Within DFT-r2SCAN, GaSb (gallium antimonide) in #216 (in tension along [100], other stresses relaxed) is found to have a tensile modulus at low strain of 64 GPa.

SnO2 in P42/mnm (rutile-type structure, in tension along [110], other stresses relaxed) was studied in DFT-r2SCAN, where its tensile modulus at low strain equals 360 GPa.

Within DFT-r2SCAN, WC (tungsten carbide) in #187 (WC-type structure, in tension along [10-11], other stresses relaxed) is found to have a tensile modulus at low strain of 682 GPa.